First-principles data

According to HSE06 hybrid DFT, Ge-site Ga (Ga_Ge) in hexagonal TiIrGe (P6̄m2) (1 in 12) has a ΔE_sub of 0.09 eV.
At the r2SCAN meta-GGA level, a neutral Se vacancy (V_Se) in orthorhombic Pb₂SeTe (Pmm2) (32-atom cell, from the pure elements) shows a ΔEf of 2.41 eV.
At the HISS level, a (100)-oriented surface of orthorhombic In₄AlPSb₄ (Imm2) (6.7 Å film) shows a calculated VBM–CBM gap of 0.96 eV.
According to r2SCAN meta-GGA, orthorhombic SrMg₂CrN₄ (Pmn2₁) (remark: doubtful) has a conduction-band effective mass of 2.47 m_e.
At the HSE03 level, a free-standing 2D crystal of trigonal Pb₂GeBr₆ (P3̄1m) (4 layers) shows a conduction-band effective mass of 0.34 m_e.
According to r²SCAN+SOC, a neutral Pt-on-In antisite (next to 12 Pt) in Pt11In5 (P2/m) (32-atom cell, Pt-rich) (remark: doubtful: it includes the strain energy of another functional's geometry) has a ΔEf of 0.75 eV.
At the r²SCAN+SOC level, orthorhombic ScMo₅ (Cmmm) shows a volume per atom of 16.2 Å^3/atom.
According to r2SCAN meta-GGA, Mo2Rh2Pt5 (C2/m) has a volume per atom of 14.9 Å^3/atom.
At the BEEF-vdW level, orthorhombic Cu₄Sn₃Bi (Pmm2) shows a DOS within ~0.4 eV of EF of 0.391 states/eV per atom.
According to MACE-MPA-0 (machine-learned potential), Au substituting for Pt in PtCu6 (R-3m) (1 in 4) has a ΔE_sub of 0.42 eV.
At the DFT (PBEsol) level, tetragonal K₂ZrCl₄Br₂ (I4/m) (remark: doubtful) shows a reciprocal of the direction-averaged inverse hole effective mass of 2.026 m_e.
According to DFT (PBEsol), Ta4Ir4Al7Pb (C2/m) (far pair) (remark: doubtful) has a defect pairing energy (negative when pairing is favourable) of -0.010 eV.
When Mg3N2 (Ia-3) is measured, the band gap is 2.8 eV (anti-bixbyite). At the RS-DDH level, cubic Mg₃N₂ (Ia3̄) shows a calculated largest Eg near the Fermi energy of 3.148 eV and a calculated E_LUMO − E_HOMO of 3.148 eV.
Measurements on bulk SnS2 (berndtite, P-3m1) find a band gap of 2.1 eV. According to HSE06 hybrid DFT, the (110) surface of SnS2 (I-42d) (8.1 Å film) has a calculated VBM–CBM gap of 2.79 eV.
At the DFT (PBEsol) level, hexagonal NbMnAs (P6̄2m) (remark: not the ground state; without LO-TO splitting) shows an ω_max(Γ) of 299 cm-1.
At the HSE06 hybrid DFT level, tetragonal MgMn₂Rh₃ (P4/mmm) (remark: doubtful: it includes the strain energy of another functional's geometry) shows a formation enthalpy of -0.53 eV per atom.
At the DFT (PBEsol) level, a neutral N vacancy (V_N) (site 4 of 6) in trigonal ScAl₂N₃ (P3m1) (48-atom cell) shows an avg. 1NN radial relaxation around the defect (+ outward, − inward) of -0.021 angstrom and a largest displacement of a host atom of 0.127 angstrom.
According to PBEsol+SOC, tetragonal LaFeSi₃ (I4mm) has a DOS within ~0.2 eV of EF of 0.457 states/eV per atom.
According to r2SCAN meta-GGA, a (010)-oriented surface of orthorhombic Ir₂NiCu₂Al₅ (Amm2) (8.3 Å film) has a DOS within ~0.2 eV of EF of 0.323 states/eV per atom.
At the HSE12+SOC level, cubic ZrPtPdIn (F4̄3m) shows a DOS within ~0.2 eV of EF of 0.442 states/eV per atom and an average band velocity magnitude at EF of 5.418 10⁵ m/s.
According to WC, a neutral Nb vacancy (V_Nb) in Nb₂CP MAX phase (32-atom cell) has a DOS within ~0.4 eV of EF of 0.285 states/eV per atom.
At the HSE06 hybrid DFT level, a (001)-oriented surface of orthorhombic Hf₅NbRu₆ (Immm) (6.8 Å film) shows an E_vac − EF of 4.35 eV.
According to r2SCAN meta-GGA, Se-site Br (Br_Se) (site 1 of 3) in hexagonal La₃CuSnSe₇ (P6₃) (1 in 14) has a lattice parameter a of 10.55 angstrom, a lattice constant c of 6.844 angstrom, an avg. dopant–NN distance of 2.942 angstrom and a ΔV_atom/V_atom of 3.035 %.
At the r2SCAN meta-GGA level, BaZn2GeSi (I4mm) shows a DOS within ~0.4 eV of EF of 0.161 states/eV per atom.